First-principles data

- gas-phase dissociative ionization e⁻ + WO2Et2 → W(O)Et2⁺ (rearranged) + O + 2 e⁻: CCSD(T)//ωB97X-D3(BJ) (remark: not checked against measurements) E<sub>th</sub> (thermochemical, 0 K) 14.18 eV